With r²SCAN+rVV10, we obtain for one Ta atom on free-standing pristine monolayer 1H-WSe2, at 4% biaxial tension (remark: not checked against measurements; may not be converged; a trap on the path costs more to leave) a permeation barrier across the sheet, referenced to the landing site of 0.62 eV. Calculations on one P atom on a free-standing trigonal-prismatic (1H) WSe2 monolayer with one missing Se in each face at the closest possible spacing with r²SCAN+rVV10 (remark: r2SCAN+rVV10 missed the one such barrier measured; bonds of the sheet break open; only between two bound sites, not for getting free; leaving the opening costs more) yield an activation energy for crossing the sheet from the site where it lands of 1.25 eV. Calculations on one V atom on free-standing monolayer 1T-TiS2 with one S vacancy in the upper face with HSE06+rVV10 on r²SCAN+rVV10 geometries (remark: not checked against measurements; a trap on the path costs more to leave; assumes that the spin changes freely) yield an energy barrier for penetration through the sheet from above, measured from the landing site of 1.33 eV and an E_a for penetration of the sheet from below, from the landing site of 1.85 eV. Calculations on one Zr atom on a free-standing 1H-TaS2 sheet with an O impurity on one S site of the upper surface with r²SCAN+rVV10 on rev-vdW-DF2 geometries (remark: not checked against measurements; noisy, as this method makes the sheet falsely magnetic) yield an energy barrier for penetration through the sheet from above, measured from the landing site of 3.61 eV and an E_a for penetration of the sheet from below, from the landing site of 3.09 eV.